First-principles data

melt-quenched amorphous InGaZnO$_4$ (quench rate 270 K/ps), O atom (bonded to 1 In, 1 Ga and 1 Zn; 3.34 Å from the defect) at an O vacancy (charge 0; the missing O was bonded to 1 In, 1 Ga and 2 Zn; nearest metals Ga at 1.5 Å, In at 1.9 Å, Zn at 2.2 Å, Zn at 2.5 Å and In at 3.5 Å); r²SCAN (remark: not checked against measurements; a learned potential made the glass; with the core hole its sign may differ); initial-state O 1s binding-energy shift (relative to its element's mean in the defect-free film): 0.55 eV; initial-state O 1s binding-energy shift (relative to the same atom without the defect): 0.19 eV